Simulation summary

O/C49-TiSi2(021) (atomic adlayer, Si-terminated substrate, a < c < b) (lateral cell area: 1.36 nm²) was studied in rev-vdW-DF2 (remark: the surface itself rearranges; lies above a mixture of thinner and denser layers in rev-vdW-DF2; may be far too high, as forms that rebuild the surface were set aside), where its work function (13.3 per nm²) equals 5.53 eV and its mean Bader charge per adsorbate (13.3 per nm²) equals -1.52 e. the Cu(111) surface carrying 4.6 adsorbed iodine atoms per nm², with no termination before adsorption (A = 0.66 nm² per surface cell) was studied in rev-vdW-DF2//r2SCAN+rVV10 (remark: r2SCAN+rVV10 missed its lab check on level shifts), where its work function equals 4.77 eV and its change in work function from the unmodified surface equals -0.29 eV. SiCl-covered Ni-terminated δ-Ni2Si(100), indexed with b < a < c (lateral cell area: 1.05 nm²) was studied in rev-vdW-DF2, where its work function (1.0 per nm²) equals 5.28 eV, its mean Bader charge per adsorbate (1.0 per nm²) equals 0.10 e, its work function (5.7 per nm²) equals 5.45 eV, its mean Bader charge per adsorbate (5.7 per nm²) equals 0.32 e, its work function (7.6 per nm²) equals 5.48 eV and its mean Bader charge per adsorbate (7.6 per nm²) equals 0.30 e. A free-standing (010) slab, 1.17 nm thick, of nickel monosilicide (Pnma) (7 atomic layers thick, top surface covered by an ordered nitrogen overlayer at 3.5 atoms nm⁻²) was studied in r²SCAN (remark: this method missed its lab check on elements' work functions), where its work function (mean of the top and bottom faces) equals 4.74 eV. A free-standing (111) slab, 1.19 nm thick, of zirconium(III) nitride (Fm-3m) (9 atomic layers, symmetric Zr termination) was studied in r²SCAN (remark: this method missed its lab check on elements' work functions; magnetic here, unlike the bulk, perhaps spuriously), where its work function equals 4.15 eV. A free-standing [100] nanowire (d = 1.06 nm) of elemental tantalum (Im-3m) (16 atoms per period) was studied in RPBE on rescaled r2SCAN geometries (remark: this method missed its lab check on elements' work functions; run without spin, though it may be magnetic), where its work function equals 3.88 eV. Within RPBE//r2SCAN+rVV10, the Al(110) surface carrying 13.3 adsorbed chlorine atoms per nm², with no termination before adsorption (A = 0.90 nm² per surface cell) (remark: a rebuilt layer, which a real surface needn't reach; r2SCAN+rVV10 missed its lab check on level shifts) is found to have a work function of 5.46 eV and a change in work function from the unmodified surface of 1.44 eV. Within r2SCAN+rVV10, single W atom on suspended pristine graphene, 6% biaxial tension applied (adatom at its adsorption site, supercell with 72 sheet atoms) is found to have a work function (on the atom's side) of 4.42 eV.